We ran PBE0-D3(BJ)/SMD//B3LYP-D4 on the aqueous cleavage of the Sn-O bond of Sn(OH)3-OIn(OH)2(H2O) (a cluster model of an oxide of In, Ga, Zn or Sn, such as IGZO or ITO) by oxalic acid (plus 3 explicit H2O, etchant conc. 1 M, route beginning with attachment of the incoming group to the metal) (remark: this method missed its lab check; the vibrations don't confirm a saddle; includes the metal's uptake of water; the metal may hold too few waters; forms with a further bridge, which can be much lower, were left out) and found that its activation free energy from the separated reactants to the first transition state (Sn–O bond formation) at 25 °C is -14.0 kJ/mol.
When the W–H complex (W_Hf–H_i) in monoclinic HfO2 (charge-state-specific ground-state geometry) is calculated with DD-r²SCAN (remark: the supercell may bias an open shell's anisotropy; not checked against measurements), the minimum principal component of the elastic dipole tensor for q = 0 (positive = expansive) is -5.2 eV, the second-largest principal component of the elastic dipole tensor for charge state 0 (positive if the defect expands the lattice) is -2.4 eV and the highest principal component of the elastic dipole tensor, P_max (charge state 0, positive for expansion of the host) is -0.5 eV.
We ran harmonic transition-state theory on rev-vdW-DF2 on the reaction Ni(CO)2* → Ni(CO)* + CO* on Ni/Si-terminated NiSi(010) (axes b < a < c) (remark: this method missed its lab check on barriers) and found that its log10 of the forward rate coefficient in s⁻¹ at 200 °C is 12.2, its log10 of the forward rate coefficient in s⁻¹ at 300 °C is 12.3, its log10 of the forward rate coefficient in s⁻¹ at 400 °C is 12.3 and its log10 of the reverse rate constant in s⁻¹ at 300 °C, per site at unit coverages is 9.6.
We ran PBE0-D3(BJ)/SMD//B3LYP-D4 with 12 explicit outer waters on [Mn(NH3)3(H2O)3]²⁺(aq) + NH3(aq) ⇌ [Mn(NH3)4(H2O)2]²⁺(aq) + H2O (remark: the same calculation in ωB97M-V/SMD missed its lab check; the method's mean absolute error on like measurements is 2.2 log units) and found that its log K for binding at 25 °C is 1.8.
When Pb on C's site in 3C-SiC (space group F-43m) (neutral, 1e20 defects/cm³) is calculated with r²SCAN + T-matrix and Boltzmann transport (remark: this method missed its lab check), the lattice thermal conductivity reduction at 300 K is 70 % and the defect-induced thermal resistivity at 300 K is 4.7 m K/kW.
When LaB2C2 (space group P4/mbm) (r2SCAN-relaxed structure) is calculated with PBEsol, the a-axis ρ₀λ figure of merit in the constant-mean-free-path approximation is 14.4 ×10⁻¹⁶ Ω m², the c-axis ρ₀λ figure of merit in the constant-mean-free-path approximation is 25.8 ×10⁻¹⁶ Ω m² and the ratio λ/⟨σ⟩ of mean free path to direction-averaged conductivity (constant λ) is 16.9 ×10⁻¹⁶ Ω m².
We ran DD-PBE0 on HSE06 geometries on an interstitial Ag atom in quartz (SiO2) (space group P3221) (charge +2, spin 1/2, about C2 symmetry, nucleus: Si with 4 O at 1.58 to 1.69 Å, 2.89 Å from the atom with the most spin, mean of 2 alike) (remark: the isotropic part lacks core polarization) and found that its ²⁹Si a_iso is 5.76 MHz and its anisotropic ²⁹Si hyperfine constant b (A∥ = a + 2b) is 0.38 MHz.
When H2O2/β-Ga2O3(010) (clean surface) (0.73 intact molecules per nm²) is calculated with ωB97M-V//r²SCAN+rVV10 (remark: the surface is metastable, as it has a lower form; at best metastable, as a reacted form is lower in r2SCAN+rVV10), the adsorption energy, defined as E(adsorbate/surface) − E(surface) − E(free adsorbate) is -2.27 eV.